Calculated properties

Task: estimate the HSE06 result for V substituting for Ti (site 1 of 2) in BaSr2Ti3O9 (space group P-3m1) (1 in 9).
Answer: computed occupied-unoccupied gap 2.088 eV, total spin magnetic moment of the cell 1 μB and largest on-site spin moment 0.782 μB